compound  space group  system  method  remark  result
CdTe  F-43m  perfect screw dislocation, Burgers vector 1/2⟨110⟩, line along ⟨110⟩, core structure: shuffle set, in the middle of a six-membered ring, dipole array with cores 23 Å apart  dielectric-dependent r2SCAN hybrid on r2SCAN geometries  not checked against measurements  line energy of the dislocation, sum of core energy and elastic strain energy 0.369 eV/Å
C-for-O substitution in the amorphous HfO2 layer of an Pt(111)-electrode stack  -  1.2 Å from the electrode's outer plane at interface 1, at a site bonded to 2 Hf + 1 Pt, 9.9×10¹³ per cm²  LAK  one site in one model; the defect moves or rebonds away from this site; includes another atom's leaving its site; includes a wider rearrangement of the stack; run without spin; not checked against measurements  energy of formation with respect to graphite and isolated O2 molecules, with the Fermi level set by the electrode 2.83 eV